Simulation summary

InK$_{3}$C$_{12}$O$_{12}$F$_{18}$ in P$\bar{3}$ by DFT-r2SCAN => average volume per atom 14.2 Å³ per atom
HfScMgS$_{4}$ in Imma by DFT-r2SCAN => mean Bader basin volume V$_{Bader}$ of Mg 6.5 Å³, mean Bader basin volume V$_{Bader}$ of Sc 10.3 Å³, mean Bader basin volume V$_{Bader}$ of Hf 13.0 Å³, mean Bader basin volume V$_{Bader}$ of S 29.9 Å³
CaMg3Rh4 in P4/mmm by DFT-r2SCAN => 4d-projected electron count per Rh site in the occupied bands 8.9, barycentre of the filled part of the Rh 4d band referenced to the Fermi energy -1.68 eV
In$_{2}$ZnMgBa in I$\bar{4}$m2 by DFT-r2SCAN => density of states at the Fermi energy 0.40 per eV per atom